Simulation summary

Crystal  Case  Theory  Remark  Segregation energy relative to the most stable site in bulk Mo (negative = favourable) [eV]
Cl diffusion along the Σ17 (530)[001] symmetric tilt grain boundary in bcc Mo  -  GGA-PBEsol  the same calculation in r2SCAN missed its lab check  -1.70
S diffusion along the coincidence interface of Mo(001) with TiN(001)  matched at 8:9 surface cells, rotated by 45°, TiN strained by -0.7% and -0.7%  r²SCAN  this method missed its lab check; an idealized interface  -2.79